Calculated properties

[hybrid DFT (HSE06)] delta-Pd2Al3 (P-3m1), at 3 GPa: calculated band gap = 0.0 eV
[BLYP] Ca2InIO6 (R3): calculated band gap = 1.9 eV
[LAK] Zr2N2O (I4/mmm), +1.6% biaxial strain in the (001) plane, other dimensions held: calculated band gap = 2.1 eV
[HISS] monoclinic InZr2N3 (C2/m): calculated band gap = 0.0 eV
[DFT (PBEsol)] orthorhombic Ti4CN (Cmmm): calculated band gap = 0.0 eV
[hybrid DFT (HSE06)] orthorhombic MgLaScPt2 (F222): calculated band gap = 0.0 eV
[hybrid DFT (HSE06)] trigonal ordered Si0.5Ge0.25Sn0.25 (P3m1) (remark: doubtful): calculated band gap = 0.3 eV
[SCAN] orthorhombic BeZnSeTe (Pmm2), +1.2% uniaxial strain along [001]: calculated band gap = 1.9 eV